Simulation summary

crystal & case & method & remark & result \\
\hline
bare GaN(10-10) & ordered monolayer of the thiol C7H8S (R-SH → RS* + H*, R = benzyl, H* on a surface anion), 4.06 molecules per nm², 2 per cell & BEEF-vdW on rev-vdW-DF2 geometries & not checked against measurements & per-molecule reaction energy ΔE_r (from the uncoated surface and gaseous reactant, ΔE_r < 0 favorable) -2.73 eV \\
uncovered (110) surface of TiO2 with the rutile structure & ordered monolayer of the phosphonic acid C11H25O4P (R-PO(OH)2 → RPO3H* + H*, R = 11-hydroxyundecyl, H* on a surface anion), 5.23 molecules per nm², 2 per cell & BEEF-vdW on rev-vdW-DF2 geometries & not checked against measurements; sensitive to the slab's thickness; not every molecule is bonded to the surface; protons moved, so the layer isn't quite the equation's product & per-molecule reaction energy ΔE_r (from the uncoated surface and gaseous reactant, ΔE_r < 0 favorable) -2.11 eV \\
bare (111)-oriented silver surface & ordered monolayer of the amine C8H19N (R-NH2 → RNH2*, R = octyl), 5.56 molecules per nm², 2 per cell & r2SCAN+rVV10 on rev-vdW-DF2 geometries & not checked against measurements; not every molecule is bonded to the surface & per-molecule reaction energy ΔE_r (from the uncoated surface and gaseous reactant, ΔE_r < 0 favorable) -1.23 eV \\
bare RuAl(110) surface & ordered monolayer of the carboxylic acid C8H8O2 (R-COOH → RCOO* + ½ H2, R = benzyl), 3.99 molecules per nm², 2 per cell & r2SCAN+rVV10 on rev-vdW-DF2 geometries & not checked against measurements; r2SCAN+rVV10's magnetism here may be an artefact & per-molecule reaction energy ΔE_r (from the uncoated surface and gaseous reactant, ΔE_r < 0 favorable) -1.91 eV; surface work function prior to functionalisation 4.81 eV \\
bare Rh(111) & ordered monolayer of the carboxylic acid C12H24O2 (R-COOH → RCOO* + ½ H2, R = undecyl), 5.36 molecules per nm², 1 per cell & rev-vdW-DF2 & not checked against measurements & per-molecule reaction energy ΔE_r (from the uncoated surface and gaseous reactant, ΔE_r < 0 favorable) -1.65 eV; ΔE_rxn per unit area (vs uncoated surface + gas, negative if exothermic) -8.9 eV/nm²; surface work function prior to functionalisation 5.46 eV \\
uncovered (110) surface of SnO2 with the rutile structure & ordered monolayer of the carboxylic acid C7HF5O2 (R-COOH → RCOO* + H*, R = pentafluorophenyl, H* on a surface anion), 2.33 molecules per nm², 1 per cell & BEEF-vdW on rev-vdW-DF2 geometries & not checked against measurements; sensitive to the slab's thickness & per-molecule reaction energy ΔE_r (from the uncoated surface and gaseous reactant, ΔE_r < 0 favorable) -2.48 eV \\
bare Ni(111) & ordered monolayer of the phosphonic acid C10H6F17O3P (R-PO(OH)2 → RPO3H* + ½ H2, R = 1H,1H,2H,2H-perfluorodecyl), 2.75 molecules per nm², 1 per cell & rev-vdW-DF2 & not checked against measurements & per-molecule reaction energy ΔE_r (from the uncoated surface and gaseous reactant, ΔE_r < 0 favorable) -1.81 eV; ΔE_rxn per unit area (vs uncoated surface + gas, negative if exothermic) -5.0 eV/nm²; surface work function prior to functionalisation 5.36 eV \\
bare tetragonal SrTiO3(001), TiO2-ended & ordered monolayer of the phosphonic acid C18H39O3P (R-PO(OH)2 → RPO3H* + H*, R = octadecyl, H* on a surface anion), 4.95 molecules per nm², 3 per cell & rev-vdW-DF2 & not checked against measurements & per-molecule reaction energy ΔE_r (from the uncoated surface and gaseous reactant, ΔE_r < 0 favorable) -3.84 eV; ΔE_rxn per unit area (vs uncoated surface + gas, negative if exothermic) -19.0 eV/nm² \\